{"formula": "trigonal CuNiRh", "sg": "P3m1, No. 156", "xc": "RPA@PBEsol", "remark": "doubtful: it includes the strain energy of another functional's geometry", "formation enthalpy [eV atom⁻¹]": 0.0}